{"compound": "amorphous Al₂O₃ with 7.2 OH per 100 Å² of surface", "system": "reaction O-H* + Mo(NMe2)4 → O-Mo(NMe2)3* + HNMe2 (Mo(NMe2)4 = tetrakis(dimethylamido)molybdenum) at a full inhibitor layer of acetylacetone (enol) (bound by Hacac + OH* → C5H7O2* + H2O; 3.6 per nm²), less one molecule per cell,, A = 1.11 nm², P = 10 Pa", "method": "transition-state theory on optB88-vdW//r²SCAN+rVV10", "remark": "not checked against measurements; one patch of a glass that a learned potential made; the slab has a lower form; with estimated vibrations", "Arrhenius activation energy of the reaction from the adsorbed state (250 °C) [eV]": 2.17, "log10 of the rate constant of the reaction from the adsorbed state in s⁻¹ (250 °C)": -11.5, "log10 of the reverse rate constant in s⁻¹ (250 °C)": 9.6, "log10 of the reaction probability per collision (250 °C)": -21.2}
{"compound": "pristine Ru(0001)", "system": "reaction Ru(PhEt)(Et-chd) → Ru(PhEt)* + Et-chd* (Ru(PhEt)(Et-chd) = (1-ethyl-1,4-cyclohexadiene)(ethylbenzene)ruthenium) at a full inhibitor layer of 3-hexyne (bound by hexyne → C6H9* + ½ H2; 3.2 per nm²), less one molecule per cell,, A = 1.57 nm², P = 10 Pa", "method": "transition-state theory on optB88-vdW//r²SCAN+rVV10", "remark": "not checked against measurements; from a constrained structure, not a true saddle; with estimated vibrations", "Arrhenius activation energy of the reaction from the adsorbed state (250 °C) [eV]": 4.76, "log10 of the rate constant of the reaction from the adsorbed state in s⁻¹ (250 °C)": -30.9, "log10 of the reaction probability per collision (250 °C)": -42.8}
{"compound": "bare Mo(110)", "system": "reaction MoO2Cl2 → MoO2Cl2* (between the inhibitors) at a full inhibitor layer of hexafluoroacetylacetone (enol) (bound by Hhfac → C5HO2F6* + ½ H2; 2.6 per nm²), 1.54 nm² cell, gas at 10 Pa", "method": "transition-state theory on r²SCAN+rVV10", "remark": "not checked against measurements; from a constrained structure, not a true saddle; the inhibitors move aside, over an unknown barrier; the top may be a constrained point on the way into the layer; with estimated vibrations", "Arrhenius activation energy of the reaction from the adsorbed state (400 °C) [eV]": 1.01, "log10 of the prefactor of the reaction from the adsorbed state in s⁻¹ (400 °C)": 12.2, "log10 of the rate constant of the reaction from the adsorbed state in s⁻¹ (400 °C)": 4.6, "log10 of the reverse rate constant in s⁻¹ (400 °C)": -9.3, "log10 of the reaction probability per collision (400 °C)": -9.6}
{"compound": "pristine W(110)", "system": "reaction HfCl4 → HfCl3* + Cl* at a full inhibitor layer of C6H6 (bound by C6H6 → C6H5* + ½ H2; 2.7 per nm²), less one molecule per cell,, A = 1.48 nm², P = 10 Pa", "method": "transition-state theory on r²SCAN+rVV10", "remark": "not checked against measurements; from a constrained structure, not a true saddle; with estimated vibrations", "Arrhenius activation energy of the reaction from the adsorbed state (250 °C) [eV]": 0.03, "log10 of the prefactor of the reaction from the adsorbed state in s⁻¹ (250 °C)": 13.1, "log10 of the rate constant of the reaction from the adsorbed state in s⁻¹ (250 °C)": 12.8, "log10 of the reverse rate constant in s⁻¹ (250 °C)": 12.0, "log10 of the forward rate per site in s⁻¹, ignoring the reverse reaction (250 °C)": 4.1}
{"compound": "amorphous Si3N4 with 4.3 F and 4.3 NH per nm²", "system": "reaction aniline → NHPh* + H* (by N-H scission, opening one of the surface's Si-N bonds), 1.16 nm² cell, gas at 10 Pa", "method": "transition-state theory on HSE06-D3(BJ)//r²SCAN+rVV10", "remark": "r2SCAN+rVV10 missed its lab check on sticking probabilities; its edge-sharing tetrahedra may be unusually reactive; one patch of a glass that a learned potential made; the slab has a lower form", "Arrhenius activation energy of the reaction from the adsorbed state (250 °C) [eV]": 1.15, "log10 of the rate constant of the reaction from the adsorbed state in s⁻¹ (250 °C)": 1.8, "log10 of the reverse rate constant in s⁻¹ (250 °C)": -1.6, "log10 of the forward rate per site in s⁻¹, ignoring the reverse reaction (250 °C)": -3.7}
{"compound": "methylated amorphous SiO2 (a model of SiOCH), with 2.8 Si-CH3 and 1.4 OH per nm²", "system": "reaction OH* + triazole → C2H2N3* + H2O (triazole = 1,2,4-triazole), 1.45 nm² cell, gas at 10 Pa", "method": "transition-state theory on r²SCAN+rVV10", "remark": "this method missed its lab check on sticking probabilities; one patch of a glass that a learned potential made; the slab may have a lower form", "Arrhenius activation energy of the reaction from the adsorbed state (250 °C) [eV]": 1.43, "log10 of the prefactor of the reaction from the adsorbed state in s⁻¹ (250 °C)": 12.1, "log10 of the rate constant of the reaction from the adsorbed state in s⁻¹ (250 °C)": -1.6, "log10 of the reverse rate constant in s⁻¹ (250 °C)": 9.0, "log10 of the reaction probability per collision (250 °C)": -10.3}
{"compound": "amorphous HfO₂ with 6.7 OH per 100 Å² of surface", "system": "reaction O-H* + Ru(tmm)(CO)3 → O-Ru(CO)3(tmm·H)* (Ru(tmm)(CO)3 = tricarbonyl(trimethylenemethane)ruthenium) at a full inhibitor layer of butylphosphonic acid (bound by BuPO3H2 + OH* → PC4H10O3* + H2O; 3.3 per nm²), less one molecule per cell,, A = 1.19 nm², P = 10 Pa", "method": "transition-state theory on r²SCAN+rVV10", "remark": "not checked against measurements; from a constrained structure, not a true saddle; one patch of a glass that a learned potential made; the true top may be higher; with estimated vibrations", "Arrhenius activation energy of the reaction from the adsorbed state (250 °C) [eV]": 1.25, "log10 of the prefactor of the reaction from the adsorbed state in s⁻¹ (250 °C)": 11.9, "log10 of the rate constant of the reaction from the adsorbed state in s⁻¹ (250 °C)": -0.1, "log10 of the forward rate per site in s⁻¹, ignoring the reverse reaction (250 °C)": -6.1}
{"compound": "amorphous WO3 with 4.1 OH per nm² (a model of tungsten's native oxide)", "system": "reaction C2H3O2* + H2O → AcOH + OH* at a full inhibitor layer of acetic acid (bound by AcOH + OH* → C2H3O2* + H2O; 3.4 per nm²), 1.46 nm² cell, gas at 10 Pa", "method": "transition-state theory on r²SCAN+rVV10", "remark": "this method missed its lab check on layers' densities and losses; a higher saddle may lie on the way; one patch of a glass that a learned potential made; other bonds change too", "Arrhenius activation energy of the reaction from the adsorbed state (250 °C) [eV]": 1.72, "log10 of the prefactor of the reaction from the adsorbed state in s⁻¹ (250 °C)": 12.7, "log10 of the rate constant of the reaction from the adsorbed state in s⁻¹ (250 °C)": -3.9, "log10 of the reverse rate constant in s⁻¹ (250 °C)": -5.8}
{"compound": "amorphous Ta₂O₅ slab with a surface OH density of 4.7 nm⁻² after a single ligand exchange between Ru(EtCp)2 and O-H* giving O-Ru(EtCp)* and HEtCp", "system": "reaction Ru(EtCp)* + H2 → RuH(EtCp)* + H* (with that H on an atom that held the fragment), A = 1.27 nm², P = 10 Pa", "method": "transition-state theory on r²SCAN+rVV10", "remark": "not checked against measurements; one patch of a glass that a learned potential made; the adsorbed molecule has a nearly broken bond; the slab has a lower form", "Arrhenius activation energy of the reaction from the adsorbed state (250 °C) [eV]": 1.22, "log10 of the prefactor of the reaction from the adsorbed state in s⁻¹ (250 °C)": 13.0, "log10 of the rate constant of the reaction from the adsorbed state in s⁻¹ (250 °C)": 1.2, "log10 of the forward rate per site in s⁻¹, ignoring the reverse reaction (250 °C)": -5.1}
{"compound": "bare Cu(111)", "system": "reaction [C4H9O3P]H* + RuO4 → [C4H9O3P]ORuO2(OH)* at a full inhibitor layer of butylphosphonic acid (bound by BuPO3H2 → PC4H10O3* + ½ H2; 5.4 per nm²), 1.48 nm² cell, gas at 10 Pa", "method": "transition-state theory on optB88-vdW//r²SCAN+rVV10", "remark": "not checked against measurements; the adsorbed precursor is ionized, so this holds only at about one per cell; with estimated vibrations", "Arrhenius activation energy of the reaction from the adsorbed state (250 °C) [eV]": 1.02, "log10 of the rate constant of the reaction from the adsorbed state in s⁻¹ (250 °C)": 1.8}
{"compound": "clean TiN(100) surface", "system": "reaction MoCp2H2 → MoH2(C5H5)* + C5H5* (MoCp2H2 = bis(cyclopentadienyl)dihydridomolybdenum) at a full inhibitor layer of aniline (bound by aniline → C6H6N* + ½ H2; 4.5 per nm²), A = 1.78 nm², P = 10 Pa", "method": "transition-state theory on r²SCAN+rVV10", "remark": "not checked against measurements; from a constrained structure, not a true saddle; its electronic state is in doubt; the inhibitors move aside, over an unknown barrier; with estimated vibrations", "Arrhenius activation energy of the reaction from the adsorbed state (250 °C) [eV]": 4.43, "log10 of the prefactor of the reaction from the adsorbed state in s⁻¹ (250 °C)": 12.3, "log10 of the rate constant of the reaction from the adsorbed state in s⁻¹ (250 °C)": -30.4}
{"compound": "dimerized (100) face of Si₀.₅Ge₀.₅ (2×1 reconstruction, every dimer atom singly H-terminated)", "system": "reaction Ge-H* + Hf(NMe2)4 → Ge-Hf(NMe2)3* + HNMe2 (Hf(NMe2)4 = tetrakis(dimethylamido)hafnium), A = 1.22 nm², P = 10 Pa", "method": "transition-state theory on optB88-vdW//r²SCAN+rVV10", "remark": "r2SCAN+rVV10 missed its lab check on sticking probabilities; one random arrangement of the alloy", "Arrhenius activation energy of the reaction from the adsorbed state (250 °C) [eV]": 0.29, "log10 of the rate constant of the reaction from the adsorbed state in s⁻¹ (250 °C)": 9.8, "log10 of the reverse rate constant in s⁻¹ (250 °C)": 10.1, "log10 of the reaction probability per collision (250 °C)": -1.8}
{"compound": "Cu₂O(100) with a bridging OH density of 5.6 nm⁻², as a model of the native oxide on Cu", "system": "reaction [C2H5O]* + HfCl4 → Cl* + [C2H5O]HfCl3 at a full inhibitor layer of ethanol (bound by EtOH + OH* → C2H5O* + H2O; 5.6 per nm²), A = 1.43 nm², P = 10 Pa", "method": "transition-state theory on optB88-vdW//r²SCAN+rVV10", "remark": "not checked against measurements; a higher saddle may lie on the way; an unconfirmed saddle; with estimated vibrations", "Arrhenius activation energy of the reaction from the adsorbed state (250 °C) [eV]": 0.92, "log10 of the rate constant of the reaction from the adsorbed state in s⁻¹ (250 °C)": 3.7, "log10 of the reaction probability per collision (250 °C)": -9.4}
{"compound": "dimerized Si(100)-(2×1) surface saturated with one H atom per dimer atom", "system": "reaction Mo(MeCp)(CO)2(NO) → Mo(MeCp)(CO)(NO)* + CO (Mo(MeCp)(CO)2(NO) = dicarbonyl(methylcyclopentadienyl)(nitrosyl)molybdenum), A = 1.18 nm², P = 10 Pa", "method": "transition-state theory on ωB97M-V//r²SCAN+rVV10", "remark": "r2SCAN+rVV10 missed its lab check on sticking probabilities", "Arrhenius activation energy of the reaction from the adsorbed state (250 °C) [eV]": 1.51, "log10 of the rate constant of the reaction from the adsorbed state in s⁻¹ (250 °C)": -1.8, "log10 of the reverse rate constant in s⁻¹ (250 °C)": 1.6, "log10 of the reaction probability per collision (250 °C)": -13.8}
{"compound": "native cobalt oxide, modelled as wurtzite CoO(0001) with 5.7 bridging OH/nm²", "system": "reaction O-H* + hexyne → O-(hexyne·H)* (hexyne = 3-hexyne), A = 1.40 nm², P = 10 Pa", "method": "transition-state theory on HSE06-D3(BJ)//r²SCAN+rVV10", "remark": "r2SCAN+rVV10 missed its lab check on sticking probabilities; a lower path may exist", "Arrhenius activation energy of the reaction from the adsorbed state (250 °C) [eV]": 2.25, "log10 of the rate constant of the reaction from the adsorbed state in s⁻¹ (250 °C)": -10.6, "log10 of the reverse rate constant in s⁻¹ (250 °C)": -18.9, "log10 of the reaction probability per collision (250 °C)": -21.5}
{"compound": "amorphous TiO₂ with 4.1 OH per 100 Å² of surface", "system": "reaction O-H* + HfCl4 → O-HfCl3* + HCl at a full inhibitor layer of trimethoxy(propyl)silane (bound by Si(nPr)(OMe)3 + H* → SiC5H13O2* + CH4O; 2.0 per nm²), less one molecule per cell,, A = 1.46 nm², P = 10 Pa", "method": "transition-state theory on ωB97M-V//r²SCAN+rVV10", "remark": "not checked against measurements; an unconfirmed saddle; one patch of a glass that a learned potential made; with estimated vibrations", "Arrhenius activation energy of the reaction from the adsorbed state (250 °C) [eV]": 0.76, "log10 of the rate constant of the reaction from the adsorbed state in s⁻¹ (250 °C)": 5.8, "log10 of the reverse rate constant in s⁻¹ (250 °C)": 11.4, "log10 of the reaction probability per collision (250 °C)": 0.0}